First-principles data

1. Ti6Co7Al16 [Fm-3m], Cu substituting for Co (site 1 of 2), 1 in 7: HLE17 density of states within about 0.4 eV of the Fermi level 0.609 states/eV per atom
2. Nb6O [C2/m]: vdW-DF3-opt2 density of states within about 0.4 eV of the Fermi level 0.722 states/eV per atom
3. Sr2Pd4Ge3Si [P-4m2, no. 115], neutral antisite Ge on the Pd sublattice (Ge_Pd) (site 2 of 3), supercell size: 30 atoms: SOGGA density of states within about 0.4 eV of the Fermi level 0.450 states/eV per atom
4. NbS [P3m1], Ba substituting for Nb, 1 in 18: r²SCAN density of states within about 0.4 eV of the Fermi level 0.608 states/eV per atom
5. CaAu2Al [P63/mmc, no. 194], Ni dopant on an Au site (Ni_Au), x_Ni = 25%: MS1 density of states within about 0.4 eV of the Fermi level 0.469 states/eV per atom
6. ScTaRuIr [F-43m, no. 216], neutral antisite Ru on the Sc sublattice (Ru_Sc), supercell size: 32 atoms: r2SCAN+SOC density of states within about 0.4 eV of the Fermi level 0.644 states/eV per atom
7. Zr6FeBi2 [P31m, no. 157], neutral Zr monovacancy (V_Zr) (14-fold site), supercell size: 27 atoms: r2SCAN+SOC density of states within about 0.4 eV of the Fermi level 0.847 states/eV per atom
8. orthorhombic MnAl6, Ni dopant on an Al site (Ni_Al) (site 1 of 3), 1 in every 24 substituted: r²SCAN density of states within about 0.4 eV of the Fermi level 0.441 states/eV per atom
9. CaZn4Ge3 [P4/mmm], Al substituting for Ge (5-fold site), 1 in 12: HSE density of states within about 0.4 eV of the Fermi level 0.153 states/eV per atom
10. Ba2CaScTi2O9 [P-3m1, no. 164]: r²SCAN (remark: doubtful) density of states within about 0.4 eV of the Fermi level 0.480 states/eV per atom
11. MgSnIn4S8 [R3m, no. 160], neutral S monovacancy (V_S) (next to 2 In, 1 Mg and 1 Sn), supercell size: 28 atoms: HSE (remark: doubtful: the average over energy may be far from the value at the Fermi level itself, and can even change the other way) density of states within about 0.4 eV of the Fermi level 0.014 states/eV per atom
12. Rh3BSn [I4/mcm, no. 140]: rMS-RPBEl density of states within about 0.4 eV of the Fermi level 0.484 states/eV per atom
13. Mg9InSn2 [P4/mmm, no. 123]: LDA density of states within about 0.4 eV of the Fermi level 0.391 states/eV per atom
14. In2Al2N3P [Pm, no. 6], neutral P monovacancy (V_P), supercell size: 32 atoms: HISS density of states within about 0.4 eV of the Fermi level 0.091 states/eV per atom
15. InSe [Pmmn, no. 59], Cd dopant on an In site (Cd_In) (6-fold site), 1 in every 12 substituted: MGGAC density of states within about 0.4 eV of the Fermi level 0.105 states/eV per atom
16. TaNb5V2C4 [Pm, no. 6]: r²SCAN density of states within about 0.4 eV of the Fermi level 0.425 states/eV per atom
17. La5Au [P4/mmm], Zr substituting for La (next to 12 La), 1 in 20: MS0 density of states within about 0.4 eV of the Fermi level 1.255 states/eV per atom
18. PtAgBi2O6 [R3, no. 146], neutral O monovacancy (V_O) (4-fold site), supercell size: 30 atoms: LDA density of states within about 0.4 eV of the Fermi level 0.344 states/eV per atom
19. Y4SbAsSe2 [P2/m, no. 10], Sn dopant on a Sb site (Sn_Sb), 1 in every 4 substituted: MS0 density of states within about 0.4 eV of the Fermi level 0.325 states/eV per atom
20. A15 Nb3Ir: r2SCAN+SOC density of states within about 0.4 eV of the Fermi level 0.664 states/eV per atom
21. BaRhCu2 [R3m, no. 160], neutral Rh monovacancy (V_Rh), supercell size: 32 atoms: GGA-PBEsol (remark: doubtful: the average over energy may be far from the value at the Fermi level itself, and can even change the other way) density of states within about 0.4 eV of the Fermi level 0.561 states/eV per atom
22. RhCoAl2 [Fm-3m], Ga substituting for Co, 1 in 8: mBEEF density of states within about 0.4 eV of the Fermi level 0.465 states/eV per atom
23. La7Bi3N2 [I4/mmm, no. 139], neutral Bi monovacancy (V_Bi) (12-fold site), supercell size: 24 atoms: GGA-PBEsol density of states within about 0.4 eV of the Fermi level 0.897 states/eV per atom
24. L21 MnCo2Si, Al dopant on a Co site (Al_Co), 1 in every 16 substituted: HSE density of states within about 0.4 eV of the Fermi level 0.183 states/eV per atom, spin polarisation near the Fermi level 63.28 %, net spin moment of the cell 44 μB, largest spin moment on one atom 3.595 μB